Calculated properties

Q: What does HSE06 give for MgZnS2 (space group I-42d)?
A: The electron complexity factor (HSE06) is 1, the HSE06 electron effective mass along the lightest direction is 0.24 m_e, the HSE06 electron effective mass along the heaviest direction is 0.24 m_e, the minimum same-k energy spacing from the lowest conduction band to the next near the conduction band minimum in HSE06 is 0.56 eV, the assured electron complexity factor (HSE06) is 1 and the assured m*$_{DOS}$,e (HSE06) is 0.24 m_e.

Q: What does r²SCAN+rVV10 give for lanthanum monosulfide (100) [Fm$\bar{3}$m] with a FeNi(101) [P4/mmm] overlayer?
A: The W$_{sep}$ is 2.18 J/m2, the shortest nearest-neighbor distance across the interface is 2.49 Å and the contact potential V$_c$ is 2.94 eV.

Q: What does r²SCAN+rVV10 with HSE06 band edges give for the cadmium silicon arsenide (101) [I$\bar{4}$2d]/barium zirconate (110) [Pm$\bar{3}$m] heterojunction?
A: The valence band offset E$_v$(CdSiAs$_2$) − E$_v$(BaZrO$_3$) is 2.36 eV and the conduction band offset E$_c$(CdSiAs$_2$) − E$_c$(BaZrO$_3$) is -0.863 eV.

Task: estimate the r²SCAN+rVV10 with HSE06 band edges result for P-43m Cu3VS4(100) on Pna21 CdP2(100).
Answer: valence band offset E$_v$(Cu$_3$VS$_4$) − E$_v$(CdP$_2$) -0.449 eV and conduction band offset E$_c$(Cu$_3$VS$_4$) − E$_c$(CdP$_2$) -0.564 eV

Task: estimate the r²SCAN+rVV10 with HSE06 band edges result for the tin telluride (110) [Fm$\bar{3}$m]/tin dioxide (110) [P4$_2$/mnm] heterojunction, fit 2.
Answer: valence band offset E$_v$(SnTe) − E$_v$(SnO$_2$) 3.46 eV and conduction band offset E$_c$(SnTe) − E$_c$(SnO$_2$) 0.859 eV

Task: estimate the r²SCAN+rVV10 result for tribarium silicate (001) [I4/mcm] with a MgPd(100) [Pm$\bar{3}$m] overlayer (remark: this method failed a lab check: work of separation).
Answer: W$_{sep}$ 1.01 J/m2

Task: estimate the r²SCAN+rVV10 with HSE06 band edges result for the Ca$_2$Ga$_2$O$_5$(010) [Ima2]/Cu$_3$VS$_4$(110) [P$\bar{4}$3m] heterojunction.
Answer: valence band offset E$_v$(Ca$_2$Ga$_2$O$_5$) − E$_v$(Cu$_3$VS$_4$) -1.71 eV and conduction band offset E$_c$(Ca$_2$Ga$_2$O$_5$) − E$_c$(Cu$_3$VS$_4$) 0.290 eV

Q: What does HSE06+SOC give for the Al$_x$Ga$_{1-x}$As (x = 0.4375)/germanium heterojunction, pseudomorphic on Ge(110) (remark: this method failed a lab check: barrier for electrons)?
A: The conduction band offset E$_c$(Ge) − E$_c$(Al$_{0.4375}$Ga$_{0.5625}$As) is -0.332 eV.

Task: estimate the r²SCAN+rVV10 with HSE06 band edges result for Fm-3m CaO(100) on Cmc21 K2Se3(010).
Answer: valence band offset E$_v$(CaO) − E$_v$(K$_2$Se$_3$) -1.02 eV and conduction band offset E$_c$(CaO) − E$_c$(K$_2$Se$_3$) 2.81 eV

Task: estimate the r²SCAN+rVV10 with HSE06 band edges result for monolayer WSSe (Se side down) supported on silver(100) (remark: this method failed a lab check: a barrier's change between two contacts, against spectra).
Answer: electron Schottky barrier 0.757 eV and hole Schottky barrier 1.17 eV

Q: What does r²SCAN+rVV10 give for the 2D heterostructure calcium iodide/tin diselenide?
A: The E$_{bind}$ is 9.44 meV/Å², the separation between the two sheets is 3.70 Å and the interface dipole Δ is -0.0710 eV.

Task: estimate the r²SCAN+rVV10 result for niobium digermanide (0001) [P6$_2$22] with a lithium(111) [Im$\bar{3}$m] overlayer.
Answer: W$_{sep}$ 2.11 J/m2, shortest nearest-neighbor distance across the interface 2.48 Å and contact potential V$_c$ -1.39 eV

Task: estimate the r²SCAN+rVV10 result for CaMg$_2$Sb$_2$(0001) [P$\bar{3}$m1] with an aluminum(111) [Fm$\bar{3}$m] overlayer (remark: this method failed a lab check: work of separation).
Answer: W$_{sep}$ 0.809 J/m2

Q: What does r²SCAN+rVV10 give for tungsten diselenide (0001) [P6$_3$/mmc] with a cadmium fluoride (111) [Fm$\bar{3}$m] overlayer?
A: The W$_{sep}$ is 0.341 J/m2, the shortest nearest-neighbor distance across the interface is 2.90 Å and the interface dipole Δ is 0.309 eV.

Task: estimate the r²SCAN+rVV10 with HSE06 band edges result for the zinc telluride (100) [F$\bar{4}$3m]/bismuth oxychloride (001) [P4/nmm] heterojunction.
Answer: valence band offset E$_v$(ZnTe) − E$_v$(BiOCl) 3.23 eV and conduction band offset E$_c$(ZnTe) − E$_c$(BiOCl) 1.90 eV

Task: estimate the r²SCAN+rVV10 with HSE06 band edges result for the gallium phosphide (110) [F$\bar{4}$3m]/cesium bromide (110) [Pm$\bar{3}$m] heterojunction.
Answer: valence band offset E$_v$(GaP) − E$_v$(CsBr) 2.09 eV and conduction band offset E$_c$(GaP) − E$_c$(CsBr) -1.26 eV